rutile SnO2 (P42/mnm); revPBE (remark: the highest of several in any direction); zone-centre longitudinal optic mode frequency 666 cm^-1
cesium hafnium fluoride (Cs2HfF6) (P-3m1); DFT (PBEsol) (remark: the highest of several in any direction); zone-centre longitudinal optic mode frequency 523 cm^-1
cubic CoO (Fm-3m); DFT (PBE) (remark: the mean of the levels into which its lower symmetry splits it; the same as its TO mode, since it is a metal in this method); zone-centre longitudinal optic mode frequency 339 cm^-1; vs experiment: zone-centre LO phonon = 542 cm⁻¹ (NaCl structure)
T′-phase Nd2CuO4; PBEsol+U, on the crystal relaxed again in that, with a U of 7 eV on Cu (remark: the highest of several in any direction); zone-centre longitudinal optic mode frequency 577 cm^-1
tetragonal Na3SbS4; DFT (PBE) (remark: the highest of several in any direction); zone-centre longitudinal optic mode frequency 381 cm^-1
portlandite (Ca(OH)2); DFT (PBEsol) (remark: the highest of several in any direction); zone-centre longitudinal optic mode frequency 3676 cm^-1
zirconium tin sulfide (ZrSnS3) (Pnma); DFT (PBEsol) (remark: the highest of several in any direction); zone-centre longitudinal optic mode frequency 332 cm^-1
zircon-type YbPO4; r2SCAN+D4 (remark: the highest of several in any direction; with HSE06's ε∞); zone-centre longitudinal optic mode frequency 1218 cm^-1
WOCl4 (I4); revPBE (remark: the highest of several in any direction); zone-centre longitudinal optic mode frequency 1012 cm^-1
chalcopyrite ZnSnP2; DFT-LDA (remark: the highest of several in any direction); zone-centre longitudinal optic mode frequency 358 cm^-1
kalininite (ZnCr2S4); r2SCAN meta-GGA (remark: the highest of several; with HSE06's ε∞); zone-centre longitudinal optic mode frequency 394 cm^-1
chalcopyrite CuGaS2 (I-42d); PBE+D3 (remark: the highest of several in any direction); zone-centre longitudinal optic mode frequency 384 cm^-1